Simulation summary

* K6OSe2 [Cmce]: r2SCAN meta-GGA computed band gap 1.53 eV
* orthorhombic Cs$_3$NaGe$_4$ [Pnma, No. 62]: HSE06 hybrid DFT computed band gap 1.72 eV
* monoclinic Y$_2$TaS$_5$ [P2$_1$/m, No. 11]: r²SCAN+rVV10 mean atomic volume 20.5 Å3/atom
* triclinic Ba$_2$SnMo$_2$N$_4$ [P$\bar{1}$, No. 2]: r2SCAN meta-GGA (remark: the magnetic order is undecided) net magnetization 0.06 μB per atom
* D03 Fe3Co [Fm-3m]: r2SCAN meta-GGA density 8.22 g/cm^3, energy above the convex hull of competing phases 17 meV/atom, cohesion energy 4.79 eV per atom, density of states at the Fermi energy 0.32 per eV per atom
* tetragonal CuGa$_3$Cr$_8$Se$_{16}$ [P$\bar{4}$m2, No. 115]: PBEsol+DMFT at 600 K with a fixed double counting magnetic-ion share of the DMFT DOS at the gap edge where that share is smaller (0 if gapless or if a wide band sets the gap) 0.00 %
* monoclinic LaHfCoSi [P2$_1$/m, No. 11]: r2SCAN meta-GGA computed band gap 0.00 eV
* cubic ScFeRu$_2$ [Fm$\bar{3}$m, No. 225]: r2SCAN meta-GGA density 8.64 g/cm^3, energy above the convex hull of competing phases 106 meV/atom, cohesion energy 5.52 eV per atom, density of states at the Fermi energy 0.62 per eV per atom
* cubic LiFe$_4$N$_4$ [P$\bar{4}$3m, No. 215]: r2SCAN meta-GGA mean atomic volume 10.4 Å3/atom
* monoclinic MoCoPt$_2$ [C2/m, No. 12]: r2SCAN meta-GGA (remark: the magnetic order is undecided) largest atomic magnetic moment 2.11 μ_B, saturation magnetisation μ_0M_s 0.41 T, absolute DOS spin polarization at E$_F$ 23 %, energy of the lowest non-ferromagnetic order relative to the ferromagnetic state 0.0 meV per magnetic atom
* TlBaF5 [C2/c]: G0W0@r²SCAN, before the exciton computed G0W0 band gap without excitonic effects 6.09 eV
* Rh5As4P [P21/c]: r²SCAN+rVV10 ΔE$_f$ -0.56 eV per atom
* CrF8Ti [P-1, No. 2]: r²SCAN+U+rVV10 mean atomic volume 12.1 Å3/atom
* cubic TiWMn$_2$ [Fm$\bar{3}$m, No. 225], (211) facet, no spin: r2SCAN meta-GGA E$_{surf}$ 3.63 J/m^2
* MgSn2Sb2 [P63/mmc]: r²SCAN+rVV10 ΔE$_f$ -0.07 eV per atom
* Co(CO3)F [P2/c]: r²SCAN+U+rVV10 ΔE$_f$ -1.49 eV per atom